r2SCAN predicts that the fcc lanthanum metal(001) surface (10.3 Å slab) has an avg. NN distance r$_{NN}$ of 3.635 Å, a slab thickness between the outermost nuclei of 7.582 Å and a shortest interatomic distance d$_{min}$ of 3.635 Å.

PBEsol predicts that the (10$\bar{1}$1) surface plane of Ca$_2$P (calcium phosphide) (R$\bar{3}$m, #166) (10.6 Å slab) has an avg. NN distance r$_{NN}$ of 2.754 Å, a slab thickness between the outermost nuclei of 8.112 Å and a shortest interatomic distance d$_{min}$ of 2.699 Å.

PBE gives the (100) surface of Hf2VC3 (C2/m) (6.8 Å film) an avg. NN distance r$_{NN}$ of 2.159 Å, a slab thickness between the outermost nuclei of 4.603 Å and a shortest interatomic distance d$_{min}$ of 2.027 Å.

r2SCAN gives a two-dimensional crystal of Bi$_2$Sb$_4$TeSe$_8$ an avg. NN distance r$_{NN}$ of 2.835 Å, a geometric thickness (center to center of the outermost atoms) of 7.105 Å, an a of 4.104 Å, a b lattice parameter of 21.35 Å, an average distance between Te and its 3 nearest neighbours of 3.109 Å and an average distance between Se and its 3 nearest neighbours of 2.871 Å.

PBEsol predicts that the (010) surface plane of AuCu$_3$Sn$_4$ intermetallic (C2/m, #12) (10.5 Å slab) has an avg. NN distance r$_{NN}$ of 2.578 Å, a slab thickness between the outermost nuclei of 8.325 Å and a shortest interatomic distance d$_{min}$ of 2.505 Å.

PBEsol gives the (110) surface of Sr (Im-3m) (6.6 Å film) an avg. NN distance r$_{NN}$ of 3.900 Å, a slab thickness between the outermost nuclei of 3.121 Å and a shortest interatomic distance d$_{min}$ of 3.900 Å.

PBE gives a (110)-cut slab of GaSb (gallium(III) antimonide) (thickness ≈ 11 Å, Bi substituted for the outermost Sb) an avg. NN distance r$_{NN}$ of 2.687 Å, a geometric thickness (center to center of the outermost atoms) of 9.550 Å and a separation between a replacement atom and the closest atom in the rest of the thin film of 2.727 Å.

PBEsol gives the (111) surface plane of Ru$_3$Pt intermetallic (Pm$\bar{3}$m, #221) (6.6 Å slab) an avg. NN distance r$_{NN}$ of 2.595 Å, a slab thickness between the outermost nuclei of 4.257 Å and a shortest interatomic distance d$_{min}$ of 2.560 Å.

PBE+D3(BJ) predicts that a two-dimensional crystal of ordered MoSe$_{0.5}$S$_{1.5}$ (Cm, #8) (number of layers: 1) has an avg. NN distance r$_{NN}$ of 2.421 Å, a geometric thickness (center to center of the outermost atoms) of 3.469 Å, an a of 6.363 Å and a b lattice parameter of 11.02 Å.

rev-vdW-DF2 gives a two-dimensional crystal of ordered SnS$_{0.5}$Se$_{0.5}$ (Pmc2$_1$, #26) (number of layers: 1) an avg. NN distance r$_{NN}$ of 2.655 Å, a geometric thickness (center to center of the outermost atoms) of 2.875 Å, an a of 4.158 Å and a b lattice parameter of 4.329 Å.

PBE predicts that the (11$\bar{2}$0) surface plane of ScNbC$_2$ (scandium niobium carbide) (R$\bar{3}$m, #166) (6.4 Å slab) has an avg. NN distance r$_{NN}$ of 2.091 Å, a slab thickness between the outermost nuclei of 4.737 Å and a shortest interatomic distance d$_{min}$ of 2.031 Å.

r2SCAN predicts that the B1 cadmium monoxide(001) surface (9.4 Å slab) has an avg. NN distance r$_{NN}$ of 2.355 Å, a slab thickness between the outermost nuclei of 7.094 Å and a shortest interatomic distance d$_{min}$ of 2.348 Å.

rVV10 predicts that a two-dimensional crystal of AlB$_3$P$_4$ (C2/m, #12) (number of layers: 1) has an avg. NN distance r$_{NN}$ of 1.938 Å, a geometric thickness (center to center of the outermost atoms) of 3.621 Å, an a of 6.625 Å and a b lattice parameter of 11.43 Å.

PBEsol gives the (100) surface plane of K$_5$Sr$_2$As$_3$ (potassium strontium arsenide) (I4/mmm, #139) (5.4 Å slab) an avg. NN distance r$_{NN}$ of 3.184 Å, a slab thickness between the outermost nuclei of 8.538 Å and a shortest interatomic distance d$_{min}$ of 3.035 Å.

PBE gives the (010) surface of TaNbP2 (Imm2) (6.7 Å film) an avg. NN distance r$_{NN}$ of 2.460 Å, a slab thickness between the outermost nuclei of 5.282 Å and a shortest interatomic distance d$_{min}$ of 2.396 Å.

PBEsol predicts that the (110) surface of CaCl2 (Fm-3m) (9.4 Å film) has an avg. NN distance r$_{NN}$ of 2.729 Å, a slab thickness between the outermost nuclei of 7.261 Å and a shortest interatomic distance d$_{min}$ of 2.679 Å.